the gas-phase addition WO2Cl2 + BH3 → WH(O)(BH2O)Cl2; r2SCAN-D4//ωB97X-D3(BJ) (remark: not checked against measurements); enthalpy change at 298 K from the separated reactants to the singlet activated complex of step 2 of 2: -75.6 kJ/mol
interstitial Mo atom in borosilicate glass with a B:Si ratio of 4:15, charge state +2, EF at midgap, averaged over the lowest-energy site of each cell; PBEsol on r2SCAN geometries (remark: not checked against measurements; the glass is a bond-switching model); incorporation energy with respect to bulk Mo: 6.56 eV; insertion energy relative to an isolated Mo atom: -0.55 eV
a bilayer of GaSe-type In2SSe (Se-In-In-S from the bottom) on InSe in AbbA CaaC stacking, sites lettered from the bottom, anions in capitals, strained to a common lattice; HSE06-D3(BJ) on r2SCAN+rVV10 geometries (remark: not checked against measurements); potential step (top vacuum minus bottom vacuum): -178.9 mV
Hf₀.₅Zr₀.₅O₂ (polar orthorhombic Pca2₁) doped with La on 6.25% of the cation sublattice and charge-balanced by vacancies on 1.56% of O sites, (001) growth plane, -3% biaxial strain, disorder represented by a single quasi-random Hf₁₅Zr₁₅La₂O₆₃ supercell; LDA (remark: not checked against measurements); direction-averaged clamped-strain static permittivity: 22.8; through-thickness static dielectric constant at fixed strain: 25.9; average high-frequency dielectric constant ε∞: 5.34; static dielectric constant for E ∥ a (long axis), clamped cell: 19.5; clamped static relative permittivity along b: 23.1; clamped static relative permittivity along the polar axis c: 25.9
InGaZnO₄ in the amorphous phase, O atom (bonded to 1 In, 1 Ga and 1 Zn; 3.32 Å from the defect) at an O vacancy holding one H (charge +1; as H on metal; the missing O was bonded to 2 In and 2 Zn; nearest metals Zn at 1.9 Å, In at 2.0 Å, In at 2.4 Å, Zn at 2.5 Å and Zn at 3.8 Å); r2SCAN (remark: such values missed their lab check; a learned potential made the glass; the sign means little, as η is near 1); ¹⁷O C_Q: 3.96 MHz; EFG asymmetry parameter η: 0.92
m-O₂Zr, substitutional B on the Zr site, q = -1, B relaxed into a vacancy–B_i-like complex, phonon–electron scattering omitted, n_def = 1 × 10^20 cm^-3; HSE06 (partly with r2SCAN force constants) + T-matrix and Boltzmann transport (remark: the same calculation in r2SCAN missed its lab check on dopants that give free carriers; the defect's scattering is probably a little low; the host's anharmonic force constants fit less well than usual); mean defect scattering rate of 1.5 THz phonons: 6.6 ns⁻¹; mean defect scattering rate of 2 THz phonons: 22 ns⁻¹; mean defect scattering rate of 3 THz phonons: 96 ns⁻¹; mean defect scattering rate of 4 THz phonons: 130 ns⁻¹; mean defect scattering rate of 6 THz phonons: 170 ns⁻¹; mean defect scattering rate of 8 THz phonons: 200 ns⁻¹
dried amorphous SiO2, with strained, exposed Si and 1.4 free OH per nm², O atom (in C3H9HfO3; bonded to C and Hf, and to Si of the surface) of reacted Hf(OMe)4 (split into C3H9HfO3 (on O and Si) and CH3O (on Si)), coverage 0.69 per nm²; r2SCAN on r2SCAN+rVV10 geometries (remark: one small patch, and a learned potential made the glass; the surface is metastable, as it has a lower form; other products may be lower); initial-state Bader charge of O (no core hole): -1.38 e; Bader charge on O in the core-hole state, including the charge of the hole: -0.80 e; gain in QTAIM electron population of the adsorbate due to the core hole (exaggerates the charge transfer): 0.20
gaseous MgCl(NHtBu)⁺, doublet, cation of: (tert-butylamido)chloromagnesium; ωB97X-D3(BJ); ZPVE: 3.776 eV
(2×2)-O_fcc/Ir(111) at θ_O = 0.25, Si atom (in SiH; bonded to H, and to O and 3 Ir of the surface; one of 2 alike) of reacted Si2H6 (split into HOSi (with O from the slab, on Ir), 4 × H (on Ir) and SiH (on Ir and O)), coverage 0.98 × 10¹⁴ cm⁻²; RPBE ΔSCF on r2SCAN+rVV10 geometries (remark: its lab check passed, but had no case like this; other products may be lower); Si 2p3/2 BE (vs. EF, one-point calibration to experiment): 100.59 eV
gaseous Sb(OMe), name: methoxoantimony; CCSD(T)//ωB97X-D3(BJ) (remark: not checked against measurements); ionisation energy (vertical): 7.85 eV; adiabatic ionization potential: 7.71 eV; VEA: 1.02 eV; adiabatic electron affinity: 1.15 eV; VDE (anion): 1.18 eV
oxygen vacancy (V_O) in the vicinity of the Al₂O₃/Si(001) interface, amorphous Al₂O₃ side, 6.7 Å from Si/Al₂O₃ interface 1 at the upper Si(001) face, site coordinated to 3 Al; HSE06 (remark: one site in one model; a metastable level; includes a wider rearrangement of the stack; not converged with the cell's size; this method missed its lab check; includes rebonding); ΔQ (+1/0): 7.0 amu^½ Å
Ta-doped 2H-MoS₂ (P63/mmc) with 2% of Mo sites substituted (3.7×10²⁰ cm⁻³), layered bulk, neutral dopants in a periodic supercell, undoped r2SCAN+rVV10 lattice parameters, without SOC; LAK on r2SCAN+rVV10 geometries (remark: the same calculation in HSE06 missed its lab check); optical effective mass of holes m*_opt: 0.800 m_0; plasma energy Ep without background dielectric screening: 0.797 eV
pair of neutral Li and V atoms in vacuum, sign convention: + for a positive V end, state: lowest found; scalar-relativistic r2SCAN; dipole moment at a separation of 1.3 Å: -2.76 D; dipole moment at a separation of 1.4 Å: -2.16 D; dipole moment at a separation of 1.5 Å: -1.66 D; dipole moment at a separation of 1.6 Å: -1.27 D; dipole moment at a separation of 1.8 Å: -1.85 D; dipole moment at a separation of 2 Å: -2.11 D
AlIr in #221, Ir–Al vacancy pair; PBEsol (remark: the same calculation in r2SCAN missed its lab check on diffusion in compounds; pairs of vacancies form at almost no cost in this crystal; a lower path may exist); sum of defect formation energy and migration barrier, stoichiometric crystal at 300 °C: 3.34 eV
P21/c Hf₀.₅Zr₀.₅O₂ with 12.5% of the cations replaced by In, charge-balanced by O vacancies at 3.12% site concentration, relaxed lattice parameters and positions (zero stress), one Hf₁₄Zr₁₄In₄O₆₂ SQS, no configurational averaging; HSE06 (remark: not checked against measurements); shortest pseudocubic lattice parameter: 5.166 Å; second-longest pseudocubic lattice parameter: 5.179 Å; maximum pseudocubic lattice parameter: 5.326 Å
gas-phase dissociative electron attachment e⁻ + Zn(allyl)Cl → ZnCl⁻ + allyl; CCSD(T)//ωB97X-D3(BJ) (remark: not checked against measurements); thermochemical threshold at 0 K: 0.50 eV
gas-phase electron-impact dissociative ionization AlBr₃ + e⁻ → Br⁺ + AlBr₂ + 2e⁻; r2SCAN-D4//ωB97X-D3(BJ) (remark: not checked against measurements); thermochemical threshold at 0 K: 15.94 eV
gas-phase silylation reaction NbF₅ + Si₂Cl₆ → Nb(SiCl₃)F₄ + SiCl₃F; PW6B95-D3(BJ)//ωB97X-D3(BJ) (remark: not checked against measurements); activation enthalpy at 298 K relative to the separated reactants on the singlet surface: 107.8 kJ/mol
C11b MoSi2(110) / 4 atomic planes of rock-salt TiN(001) / C11b MoSi2(110) junction, bottom-up layer order, 6:12:6 surface meshes in the common cell, largest strain 2.5%, in-plane misorientation of close-packed rows 3° between layers 1 and 2 and 3° between layers 2 and 3; RPBE (remark: the same calculation in r2SCAN missed its lab check; an idealized interface); work of adhesion of the top MoSi₂ on TiN: 0.82 J/m²
gaseous SiMeF2, name: difluoro(methyl)silicon; r2SCAN-D4//ωB97X-D3(BJ) (remark: not checked against measurements); ionisation energy (vertical): 9.02 eV; adiabatic ionization potential: 7.78 eV; VEA: 0.75 eV; VDE (anion): 1.95 eV
an isolated pair of neutral He and Nb atoms, lowest electronic state found, classical scattering by the repulsive part of the potential, Nb striking He at rest, by laboratory energy; scalar-relativistic r2SCAN (remark: not checked against measurements); cross-section for nuclear stopping at an energy of 2421 eV: 314 eV Å²; cross-section for nuclear stopping at an energy of 7263 eV: 469 eV Å²; cross-section for nuclear stopping at an energy of 24211 eV: 613 eV Å²; cross-section for nuclear stopping at an energy of 72634 eV: 633 eV Å²
clean (111) surface of copper, reaction Ru(EtCp)2 → Ru(EtCp)* + EtCp* (Ru(EtCp)2 = bis(ethylcyclopentadienyl)ruthenium) at a full inhibitor layer of 3-hexyne (bound by hexyne → C6H9* + ½ H2; 2.7 per nm²), cell footprint 1.48 nm²; rev-vdW-DF2//r2SCAN+rVV10 (remark: not checked against measurements; a surface atom is drawn up, over an unknown barrier; from a constrained structure, not a true saddle); ETS − E(separated reactants): 3.17 eV; activation energy from the adsorbed state: 3.74 eV; transition-state destabilization by the inhibitor (positive if raised), inhibited minus uninhibited surface at their respective best sites: 3.07 eV
monoclinic (P21/c) HfO₂ where Gd and Ce occupy 6.25% and 3.12% of the cation sites and compensating vacancies occupy 1.56% of the O sites, relaxed lattice parameters and positions (zero stress), one Hf₂₉Gd₂CeO₆₃ SQS, no configurational averaging; r2SCAN (remark: not checked against measurements); energy relative to the polar orthorhombic Pca2_1 phase: -36.5 meV per formula unit
Ga-Zn-O in the amorphous phase (Ga:Zn at. ratio 1:5), Zn atom (neighbours O at 1.97, 1.99, 2.02, 2.13 and 2.25 Å; nearest metal Zn at 2.94 Å; 4.89 Å from the defect) at interstitial H (charge 0; as H on metal; nearest metals Zn at 1.7 Å, Zn at 1.8 Å, Zn at 3.0 Å, Zn at 3.1 Å and Zn at 3.3 Å); LAK on r2SCAN geometries (remark: a learned potential made the glass; this form is never the stable one in HSE06); s-projected atomic spin population (PAW sphere): -0.001 electrons; p spin population ρp inside the atom's PAW sphere: -0.001 electrons; local d spin magnetization in the PAW sphere: 0.011 electrons